Calculated properties

| Crystal | Space group | Case | Method | Remark | Result |
|---|---|---|---|---|---|
| AlH2F adsorbed on the Al-terminated Al3Ti(110) surface | - | - | rev-vdW-DF2 | this method missed its lab check on binding energies | harmonic free energy of adsorption at 10 Pa (200 °C) -0.55 eV; harmonic free energy of adsorption at 10 Pa (300 °C) -0.29 eV; harmonic free energy of adsorption at 10 Pa (400 °C) -0.03 eV |
| reaction Ta((CH3)3CNH)N* → TaN* + (CH3)3CNH* on N-terminated ε-TaN(10-11) | - | - | r2SCAN+rVV10//rev-vdW-DF2 | this method puts whole depositions too far uphill | reaction energy (each species adsorbed separately) 0.00 eV |
| an adlayer of atomic Br on Mo(111) | - | 1.2 nm² cell | RPBE//rev-vdW-DF2 | the surface itself rearranges | mean formation energy per adsorbate (12.5 per nm², against Br2(g)) -1.13 eV |
| Br in place of one Al atom in the top plane of the Al/Co-terminated CoAl(110) surface | - | Br relaxes off the site | rev-vdW-DF2 | - | height of Br above the clean surface's top atoms 1.50 Å; displacement of Br from the lattice site 1.84 Å; distance from Br to the nearest Co 2.36 Å; Bader charge of Br -0.39 e; largest displacement of a host atom 0.14 Å |
| NaCl-type GaN with Ge on 12.5% of cation sites, compensated by 4.17% cation-site vacancies | - | stress-free, one quasi-random Ga40Ge6N48 cell | r2SCAN+rVV10 | not checked against measurements | lattice constant a 4.210 Å |
| gaseous BHEt | - | name: ethylhydridoboron | B2GP-PLYP-D3(BJ)//ωB97X-D3(BJ) | - | adiabatic ionization energy 6.81 eV |
| B(CF3)Cl + Cl⁺ + 2e⁻ channel in the electron ionization of gas-phase B(CF3)Cl2 | - | - | B2GP-PLYP-D3(BJ)//ωB97X-D3(BJ) | not checked against measurements | thermochemical threshold energy at 0 K 18.05 eV |
| Sr2Pb3 | P4/mbm | r2SCAN structure | HSE06 + Boltzmann transport with a constant mean free path | not checked against measurements | transverse orbital magnetoresistance Δρ/ρ (averaged over three axes, with field times mean free path at 100 T nm) 2.6 %; transverse orbital magnetoresistance Δρ/ρ (averaged over three axes, with field times mean free path at 1000 T nm) 43 %; longitudinal orbital magnetoresistance Δρ/ρ (averaged over three axes, with field times mean free path at 100 T nm) 1.2 %; longitudinal orbital magnetoresistance Δρ/ρ (averaged over three axes, with field times mean free path at 1000 T nm) 17 % |
| B2 MgAu | Pm-3m | averaged over orientations, single crystal with fully diffuse surfaces | r2SCAN + SOC + a Boltzmann size-effect model | not checked against measurements; its bulk resistivity comes from a calculation that missed its lab check | thin-film resistivity at 295 K (5 nm thick) 15.7 μΩ cm; thin-film resistivity at 295 K (10 nm thick) 11.5 μΩ cm; thin-film resistivity at 295 K (20 nm thick) 9.21 μΩ cm; thin-film resistivity at 295 K (50 nm thick) 7.85 μΩ cm |
| (101) surface of α-cristobalite SiO2 with 4.9 Q³ silanols/nm² | - | band of the scissor of CH2 bonded to two C (mixed with the antisymmetric deformation of CH3 bonded to O; antisymmetric deformation of CH3 bonded to C; 2 modes per cell) at the reacting site after the step O-H* + Si(nPr)(OMe)3 → O-Si(nPr)(OMe)2* + MeOH, 1.6 nm² cell | r2SCAN+rVV10 | such values missed their lab check in r2SCAN+rVV10; the product may have lower forms | harmonic wavenumber of the band's lowest mode 1486 cm-1; harmonic wavenumber of the band's highest mode 1493 cm-1 |
| bare CoSi2(111) slab whose topmost trilayer is Si–Co–Si | - | surface Si atom (bonded to 3 Co and 2 Si, and to Zn of the adsorbate; level with the adsorbate-free surface's top heavy atom; one of 3 alike) beside reacted ZnEt2 (split into C2H5Zn (on Co and Si) and C2H5 (on Si)), coverage 0.91 per nm² | RPBE ΔSCF on r2SCAN+rVV10 geometries | its lab check passed, but had no case like this; other products may be lower | core-level Si 2p3/2 binding energy (from the Fermi level, calibrated to one measured line) 98.77 eV; core-level Si 2p3/2 binding-energy shift (relative to the substrate's own line) -0.73 eV |
| SiH3N(CH3)2 on Si-terminated tetragonal WSi2(112) | - | - | r2SCAN+rVV10//rev-vdW-DF2 | the same calculation in rev-vdW-DF2 missed its lab check | adsorption energy (negative if bound) -1.43 eV; formation energy (against CH4(g), NH3(g), SiH4(g) and H2(g)) 0.43 eV |
| Si0.5Ge0.5(001)-(2×1) with H background coverage around the reaction site | - | reaction SiH2Cl2(g) → SiH2Cl* + Cl* (dissociative adsorption) at the two atoms of one dimer (bare Si and bare Si), 2.46 nm² cell | transition-state theory on RPBE//r2SCAN+rVV10 | r2SCAN+rVV10 missed its lab check on barriers; one random arrangement of the alloy | log10 of the rate of crossing the barrier in s⁻¹ (from the gas at 1 Torr, per free site, 400 °C) -1.2; log10 of the rate of crossing the barrier in s⁻¹ (from the gas at 1 Torr, per free site, 600 °C) -0.6; log10 of the rate of crossing the barrier in s⁻¹ (from the gas at 1 Torr, per free site, 800 °C) -0.2; log10 of the rate of crossing the barrier in s⁻¹ (from the gas at 1 Torr, per free site, 1000 °C) 0.2 |
| single Ru-for-Co substitution 0.1 Å under the mixed Co–Si termination of CoSi(100) | - | - | r2SCAN+rVV10 on rescaled rev-vdW-DF2 geometries | the same calculation in rev-vdW-DF2 missed its lab check on pure metals; the slab may have a lower magnetic state; the clean slab may be magnetic | substitution energy (Ru taken from solid Ru, Co returned to ferromagnetic solid Co) -0.27 eV |
| Rh self-diffusion along the coincidence interface of Rh(111) with Si-terminated 3C-SiC(111) | - | matched at 4:3 surface cells, rotated by 30°, SiC strained by 0.7% and 0.7% | RPBE | the same calculation in r2SCAN missed its lab check; an idealized interface; metastable, as the host can rebuild around the defect; may depend on the cell's width | migration barrier of the Rh self-interstitial (along [-101]) 1.20 eV; migration barrier of the Rh self-interstitial (along [1-21]) 1.20 eV |
| 6-atom molybdenum nucleus on the clean NiAl(110) surface | - | lowest form found, unreacted with the surface | r2SCAN+rVV10 | this method missed its lab check; a larger cell may hold a lower, longer shape | binding energy per atom against isolated adatoms (positive if bound) 1.52 eV; energy to detach one atom as an isolated adatom 2.35 eV; energy per atom relative to the bulk metal 1.63 eV; binding energy per atom against free atoms (positive if bound) 4.35 eV; energy to split into adsorbed clusters of 4 and 2 atoms 1.47 eV |
| single gas-phase pair of neutral Al and Y atoms | - | lowest electronic state found, relative to the separate atoms | scalar-relativistic LDA | not checked against measurements | interaction energy (0.5 Å apart) 1035.1 eV; interaction energy (0.6 Å apart) 579.2 eV; interaction energy (0.7 Å apart) 347.0 eV; interaction energy (0.8 Å apart) 224.1 eV; interaction energy (0.9 Å apart) 152.5 eV; interaction energy (1 Å apart) 104.5 eV |
| a-HfO2 (6.7 OH/nm²) | - | N atom (bonded to H, C and N) of intact adsorbed 1,2,4-triazole, coverage 0.84 per nm² | r2SCAN ΔSCF on r2SCAN+rVV10 geometries | its lab check passed, but had no case like this; one small patch, and a learned potential made the glass | core-level N 1s binding energy (from the vacuum level of the adsorbate-free surface, calibrated to one measured line) 406.42 eV |
| gaseous Hf(NEt2) | - | name: (diethylamido)hafnium | binary-encounter-Bethe (BEB) theory on Hartree-Fock orbitals with an ωB97M-V threshold | not checked against measurements; Hartree-Fock's electronic state may differ from DFT's | peak total electron-impact ionization cross section 19.1 Å²; electron energy at the peak of the ionization cross section 65 eV |
| single gas-phase pair of neutral Na and Re atoms | - | lowest electronic state found, spin-unrestricted | scalar-relativistic r2SCAN | - | net number of unpaired spins (0.6 Å apart) 2; net number of unpaired spins (0.7 Å apart) 2; net number of unpaired spins (0.8 Å apart) 2; net number of unpaired spins (0.9 Å apart) 2; net number of unpaired spins (1 Å apart) 2; net number of unpaired spins (1.1 Å apart) 2 |
| dissociation of an isolated GeHI molecule into GeH and I⁻ upon capture of a free electron | - | - | r2SCAN-D4//ωB97X-D3(BJ) | not checked against measurements | thermochemical threshold energy at 0 K -0.12 eV |
| trimethyl(pyrrolidino)silane adsorbed on hydroxylated anatase TiO2(001), with 4.7 terminal OH per nm² | - | coverage 0.78 per nm², reacted: SiC7H18N (with H from the surface, unbound) | HSE06-D3//r2SCAN+rVV10 | not checked against measurements; the real surface's reconstruction is left out; other products may be lower | reactive adsorption energy from the gas (negative if exothermic) -1.53 eV |
| amorphous phase of In-Ga-Zn-O with 1:1:2 cation stoichiometry | - | O atom (bonded to 2 In and 1 Ga; 3.26 Å from the defect) at an O vacancy holding two H (charge +2; as one H on metal and a hydroxyl; the missing O was bonded to 1 In, 1 Ga and 2 Zn; nearest metals In at 2.0 Å, Zn at 2.2 Å, Zn at 2.4 Å, Ga at 2.6 Å and Zn at 3.5 Å) | LAK on r2SCAN geometries | such values missed their lab check; a learned potential made the glass; includes a lasting rearrangement of the glass; the sign means little, as η is near 1 | quadrupole coupling C_Q of ¹⁷O 3.35 MHz |
| amorphous phase of In-Ga-Zn-O with 2:1:2 cation stoichiometry | - | O atom (bonded to 1 In, 1 Ga and 1 Zn; 2.92 Å from the defect) at an O vacancy holding one H (charge +1; as H on metal; the missing O was bonded to 3 In and 1 Zn; nearest metals Zn at 1.8 Å, In at 2.2 Å, In at 2.4 Å, In at 2.6 Å and In at 3.2 Å) | r2SCAN | such values missed their lab check; a learned potential made the glass | quadrupole coupling C_Q of ¹⁷O -3.45 MHz; field-gradient asymmetry η 0.64 |
| single gas-phase pair of neutral Si and Br atoms | - | lowest electronic state found, relative to the separate atoms | scalar-relativistic PBE0 | not checked against measurements | interaction energy (1.1 Å apart) 61.86 eV; interaction energy (1.2 Å apart) 40.58 eV; interaction energy (1.3 Å apart) 25.59 eV; interaction energy (1.4 Å apart) 15.22 eV; interaction energy (1.5 Å apart) 8.185 eV; interaction energy (1.6 Å apart) 3.500 eV |
| CH2NH* → CH2N* + H* on the Ni/Si-terminated NiSi(010) surface (lattice parameters b < a < c) | - | - | r2SCAN+rVV10//rev-vdW-DF2 | the same calculation in rev-vdW-DF2 missed its lab check | activation barrier from the adsorbed reactant 1.88 eV; energy of the transition state relative to the gas-phase reactant -0.99 eV |
| titanium disilicide | Cmcm, no. 63 | diffusion of interstitial H | r2SCAN+rVV10 on rescaled r2SCAN geometries | not checked against measurements | migration barrier for diffusion within the (010) plane (without zero-point energy) 0.30 eV; migration barrier for diffusion within the (010) plane (with zero-point energy from r2SCAN) 0.25 eV |
| low-density amorphous structure of InGaZnO4 at 5.24 grams per cubic centimetre | - | O atom (bonded to 1 In and 2 Ga at 1.86 to 2.12 Å), defect-free, quenched sample 8 | LAK on r2SCAN geometries | such values missed their lab check; a learned potential made the glass | quadrupole coupling C_Q of ¹⁷O 4.85 MHz |
| amorphous MoO3 with 4.1 OH per nm² (a model of molybdenum's native oxide), carrying the product of O-H* + MoO2Cl2 → O-MoO2Cl* + HCl | - | reaction MoO2Cl* + H2 → (MoO2Cl·H2)* (with its H-H bond parted), 1.46 nm² cell, gas at 10 Pa | transition-state theory on optB88-vdW//r2SCAN+rVV10 | not checked against measurements; a structure isn't fully relaxed; one patch of a glass that a learned potential made; the path was followed in a higher electronic state; the precursor's own reaction is doubtful; with estimated vibrations | log10 of the net rate per site in s⁻¹, ignoring competing reactions (150 °C) -17.3; log10 of the net rate per site in s⁻¹, ignoring competing reactions (250 °C) -13.5; log10 of the net rate per site in s⁻¹, ignoring competing reactions (350 °C) -11.0; log10 of the net rate per site in s⁻¹, ignoring competing reactions (450 °C) -9.1 |
| one Mo atom on free-standing pristine monolayer 1H-MoS2, at 6% biaxial tension | - | - | rev-vdW-DF2 on r2SCAN+rVV10 geometries | the same calculation in r2SCAN+rVV10 missed its lab check | binding energy (at its deepest site, against the free atom, positive if bound) 4.61 eV |
| zinc-blende InAs | F-43m | Mo on In's site | r2SCAN+rVV10 | - | Bader charge of the Mo atom (defect charge +1) 0.96 e |
| one P atom on free-standing monolayer h-BN with a divacancy | - | - | RPBE-D3(0) on r2SCAN+rVV10 geometries | barely checked against measurements | binding energy (at its deepest site, against the free atom, positive if bound) 6.53 eV; energy relative to an adatom on the pristine sheet (at its deepest site) -6.39 eV |